First-principles data

Task: estimate the r2SCAN result for the neutral Mg_i defect in monoclinic Ca-Mg-Ag compound Ca3Mg7Ag4 [C2/m] (42-atom cell).
Answer: largest host-atom relaxation distance 0.745 Å

Q: What does r2SCAN give for the neutral V_Sr defect in tetragonal Sr-Au-Bi compound Sr4Au3Bi [I4/mmm] (32-atom cell)?
A: The largest host-atom relaxation distance is 0.974 Å.

Task: estimate the r2SCAN+D3(BJ) result for the neutral Se_i defect in trigonal Mo4SSe6Te [P3m1] (48-atom cell) (remark: doubtful: the cells may differ in a second way, such as a distortion that only some of them made, so their differences needn't come from the stated change).
Answer: largest host-atom relaxation distance 1.608 Å

Q: What does r2SCAN give for a neutral Al interstitial in IrAl5 [I4/mcm] (24-atom cell)?
A: The largest host-atom relaxation distance is 0.222 Å.

Task: estimate the PBEsol result for the neutral F_i defect in triclinic bismuth gallium selenide (BiGaSe3) [P-1] (30-atom cell).
Answer: largest host-atom relaxation distance 0.504 Å

Task: estimate the r2SCAN result for the neutral Pt_Mg defect in orthorhombic Mg-Hf-Pt-Bi compound MgHfPt2Bi2 [Fdd2] (24-atom cell).
Answer: largest host-atom relaxation distance 0.143 Å

Q: What does r2SCAN give for a neutral N interstitial in ZrAsS [C2/m] (30-atom cell)?
A: The largest host-atom relaxation distance is 0.135 Å.

Q: What does r2SCAN give for the neutral Cd_i defect in hexagonal Cd3SSe2 [P6_3mc] (48-atom cell)?
A: The largest host-atom relaxation distance is 0.343 Å.

Task: estimate the PBEsol result for a neutral H interstitial in Ge7S3Se4 [Cm] (42-atom cell).
Answer: largest host-atom relaxation distance 0.339 Å

Task: estimate the r2SCAN result for the neutral O_i defect in tetragonal cadmium zinc tin selenide (CdZnSnSe4) [I-4] (35-atom cell).
Answer: largest host-atom relaxation distance 0.456 Å

Task: estimate the r2SCAN result for the neutral Ag_i defect in cubic silver chromium aluminum sulfide (AgCr4AlS8) [F-43m] (28-atom cell) (remark: not the ground state).
Answer: largest host-atom relaxation distance 1.589 Å

Task: estimate the PBEsol result for the neutral Fe_i defect in tetragonal thorium iron silicide (ThFe2Si2) [I4/mmm] (25-atom cell).
Answer: largest host-atom relaxation distance 0.283 Å

Task: estimate the r2SCAN result for the neutral Ba_i defect in trigonal BaGeOsO6 [P312] (27-atom cell).
Answer: largest host-atom relaxation distance 0.437 Å

Task: estimate the r2SCAN result for the neutral O_i defect in orthorhombic Cd6Se5Te [Pmm2] (24-atom cell).
Answer: largest host-atom relaxation distance 0.511 Å

Q: What does r2SCAN give for a neutral Ru vacancy (14-fold site) in Ru3Ir2Cu2Al3 [P-1] (30-atom cell)?
A: The largest host-atom relaxation distance is 0.173 Å.

Q: What does r2SCAN give for the neutral Cu_i defect in monoclinic Ga3Al2P3Sb2 [Cm] (30-atom cell)?
A: The largest host-atom relaxation distance is 0.129 Å.

Q: What does r2SCAN give for the neutral Se_i defect in triclinic La6SnP2Se3 [P-1] (36-atom cell)?
A: The largest host-atom relaxation distance is 2.725 Å.

Task: estimate the r2SCAN+D3(BJ) result for the neutral H_i defect in rhombohedral Sr2TeBr2 [R-3m] (35-atom cell).
Answer: largest host-atom relaxation distance 0.169 Å

Task: estimate the r2SCAN result for the neutral H_i defect in monoclinic MgGeP2O8 [C2/m] (48-atom cell).
Answer: largest host-atom relaxation distance 0.183 Å

Task: estimate the HSE06 result for a neutral O interstitial in BaHBr2 [P2/m] (32-atom cell).
Answer: largest host-atom relaxation distance 0.550 Å

Q: What does PBEsol give for the neutral As_i defect in triclinic InGa6AsSb6 [P1] (42-atom cell)?
A: The largest host-atom relaxation distance is 1.487 Å.

Q: What does r2SCAN give for the neutral O_i defect in monoclinic sodium zinc oxide (Na2ZnO2) [P2_1/c] (40-atom cell)?
A: The largest host-atom relaxation distance is 0.388 Å.

Q: What does r2SCAN give for the neutral V_Zr defect (14-fold site) in orthorhombic zirconium zinc nitride (Zr3ZnN) [Cmcm] (30-atom cell)?
A: The largest host-atom relaxation distance is 0.188 Å.

Task: estimate the r2SCAN result for the neutral Ge_i defect in monoclinic tin germanide (SnGe7) [C2/m] (32-atom cell).
Answer: largest host-atom relaxation distance 1.456 Å